{"formula": "B2 VRu", "case": "substitutional Lu impurity at the vanadium site, 1 in 16", "xc": "DFT (LDA)", "remark": "doubtful: it includes the strain energy of another functional's geometry", "substitution energy E_sub [eV]": 0.04}
{"formula": "Fe3Ni2Pd3 intermetallic", "sg": "No. 65", "xc": "WC", "magnetic moment per atom [μB per atom]": 1.38}
{"formula": "scandium manganese germanide ScMnGe", "sg": "No. 189", "case": "(10-10) face, 5.6 Å film", "xc": "DFT-PBEsol", "mean distance to the closest neighbouring atom [Å]": 2.551, "slab thickness between the outermost nuclei [Å]": 4.510, "shortest nearest-neighbor distance [Å]": 2.450}
{"formula": "lithium manganese copper oxide Li14MnCuO9", "sg": "No. 143", "xc": "N12", "remark": "doubtful: it includes the strain energy of another functional's geometry", "energy relative to the composition-weighted average of Li14Mn2O9 and Li14Cu2O9 in their P-3 forms [meV atom⁻¹]": -18.86}
{"formula": "CaMnRuSi2", "sg": "I-4m2", "case": "(100) surface, 4.0 Å film", "xc": "DFT-r2SCAN", "surface formation energy [J/m^2]": 1.62}
{"formula": "gold antimonide Au3Sb2", "sg": "No. 14", "xc": "DFT-r2SCAN", "electronic DOS in a window of about ±0.4 eV centered on the Fermi energy [states/eV per atom]": 0.355}
{"formula": "tin titanium niobium sulfide SnTiNb2S8", "case": "neutral S vacancy (site 7 of 8) in a sheet, 36-atom cell", "xc": "GFN1-xTB (tight binding)", "electronic DOS in a window of about ±0.4 eV centered on the Fermi energy [states/eV per atom]": 0.689}
{"formula": "Cs2Br2ClF3", "sg": "No. 156", "xc": "SCAN+rVV10", "remark": "doubtful: it includes the strain energy of another functional's geometry", "energy relative to the composition-weighted average of CsBrF2 and CsBrCl2 in their P63/mmc forms [meV atom⁻¹]": 5.492}
{"formula": "strontium rhodium nickel antimonide Sr2RhNi3Sb4", "sg": "No. 21", "case": "substitutional Co impurity at the Ni site (4-fold site), 1 in 9", "xc": "DFT-r2SCAN", "electronic DOS in a window of about ±0.4 eV centered on the Fermi energy [states/eV per atom]": 0.557, "spin polarization around the Fermi energy [%]": -2.18, "total magnetization of the cell [Bohr magnetons]": 2.077, "largest single-site spin moment (m_max) [Bohr magnetons]": 1.679}
{"formula": "InAl5N3As3", "sg": "No. 8", "case": "substitutional Sb impurity at the As site (site 2 of 3), 11.1% Sb", "xc": "SOGGA", "calculated HOMO-LUMO energy gap ΔEHL [eV]": 0.000}
{"formula": "K2AgAuS2", "sg": "C2/m", "case": "(010) surface, 9.5 Å film", "xc": "DFT-HSE06", "electron affinity (EA) [eV]": 2.06}
{"formula": "Mg2LaZn2", "sg": "I4/mmm", "case": "(100) surface, 8.6 Å film", "xc": "DFT-PBEsol", "work function φ [eV]": 3.38}